* Ti4Ru (11-20) [R-3m, no. 166], 6.6 Å film: vdW-DF (remark: doubtful: it includes the strain energy of another functional's geometry) E_surf 2.1 J m-2
* HfPd4Zn5 (110) [P4/mmm, no. 123], 4.4 Å film: HISS (remark: doubtful: it includes the strain energy of another functional's geometry) E_surf 1.4 J m-2
* Ba2ThS6 [P42/nmc], (100) surface, 8.2 Å film: PBEsol E_surf 0.5 J m-2
* Ti3AuAl2 [P4/mmm], (110) surface, 8.0 Å film: r2SCAN E_surf 1.8 J m-2
* Ga2AlAs3 (10-10) [P31m, no. 157], 6.0 Å film: PBEsol E_surf 0.7 J m-2
* Y6GaSn2 (10-10) [P-62m, no. 189], 7.1 Å film: PBEsol E_surf 1.2 J m-2
* Pb3Sn2Se2Te3 (100) [C2/m, no. 12], 12.7 Å film: HSE06 (remark: doubtful: it includes the strain energy of another functional's geometry) E_surf 0.3 J m-2
* Ag4TeO5 [I4/m], (001) surface, 7.8 Å film: PBEsol E_surf 0.7 J m-2
* Fe2Co4CGe2 (101) [I4/mmm, no. 139], 8.3 Å film: r2SCAN (remark: doubtful: it includes the strain energy of another functional's geometry) E_surf 1.1 J m-2
* ZrMoN2 [Pnma], (010) surface, 7.6 Å film: LDA (remark: doubtful: it includes the strain energy of another functional's geometry) E_surf 2.8 J m-2
* Ti5WRu6 (001) [Immm, no. 71], 12.9 Å film: LDA (remark: doubtful: it includes the strain energy of another functional's geometry) E_surf 2.9 J m-2
* Cd4ZnS3Se2 (010) [Cm, no. 8], 8.2 Å film: PET-MAD-S 1.6 (machine-learned potential) E_surf 0.4 J m-2
* YIr3 (100) [C2/m, no. 12], 8.6 Å film: PBEsol E_surf 2.2 J m-2
* SrZn2Ge2 [P4/nmm], (100) surface, 4.3 Å film: HSE12s (remark: doubtful: it includes the strain energy of another functional's geometry) E_surf 0.8 J m-2
* Pt2NiCuAl6 (11-20) [P3m1, no. 156], 6.2 Å film: HSE06 (remark: doubtful: it includes the strain energy of another functional's geometry) E_surf 1.6 J m-2
* Ru4Ni (001) [Immm, no. 71], 19.6 Å film: r2SCAN E_surf 2.8 J m-2
* Nb4W3 (0001) [R-3m, no. 166], 6.5 Å film: HISS+SOC (remark: doubtful: it includes the strain energy of another functional's geometry) E_surf 4.0 J m-2
* BaAg (010) [Pnma, no. 62], 4.9 Å film: PET-OMAD-S (machine-learned potential) E_surf 0.4 J m-2
* Rh3Ga2Al2 (0001) [R-3m, no. 166], 20.2 Å film: WC (remark: doubtful: it includes the strain energy of another functional's geometry) E_surf 1.3 J m-2
* MgSc2Hf (110) [P4/mmm, no. 123], 6.8 Å film: HSE06 (remark: doubtful: it includes the strain energy of another functional's geometry) E_surf 1.3 J m-2
* MgRh2 (10-10) [P63/mmc, no. 194], 4.4 Å film: r2SCAN+rVV10 E_surf 2.0 J m-2
* Ru2IrCo4 (11-20) [R3m, no. 160], 6.5 Å film: optPBE-vdW (remark: doubtful: it includes the strain energy of another functional's geometry) E_surf 2.6 J m-2
* ScCoPdAl (110) [F-43m, no. 216], 6.5 Å film: mBEEF (remark: doubtful: it includes the strain energy of another functional's geometry) E_surf 1.6 J m-2
* YTaO4 (100) [Pmn21, no. 31], 3.5 Å film: HSE06 E_surf 0.7 J m-2
* ZrNiSi (100) [Imm2, no. 44], 5.9 Å film: r2SCAN E_surf 2.3 J m-2
* Fe3Ga2 (11-20) [R-3m, no. 166], 8.1 Å film: vdW-DF-cx (remark: doubtful: it includes the strain energy of another functional's geometry) E_surf 2.2 J m-2
* Mg5Hf3 [P4/mmm], (110) surface, 8.8 Å film: WC (remark: doubtful: it includes the strain energy of another functional's geometry) E_surf 1.4 J m-2
* Sb4Se3Te3 [Immm], (010) surface, 12.1 Å film: TM (remark: doubtful: it includes the strain energy of another functional's geometry) E_surf 0.2 J m-2
* Ca3Mg2Ga (100) [Cmmm, no. 65], 8.0 Å film: r2SCAN E_surf 0.7 J m-2
* Sr3Au4Al2 (010) [C2/m, no. 12], 9.1 Å film: LDA (remark: doubtful: it includes the strain energy of another functional's geometry) E_surf 1.1 J m-2
* MoPt2 (110) [Immm, no. 71], 13.5 Å film: PBEsol E_surf 2.3 J m-2
* SnSeTe (110) [C2/m, no. 12], 11.4 Å film: r2SCAN (remark: doubtful: it includes the strain energy of another functional's geometry) E_surf 0.2 J m-2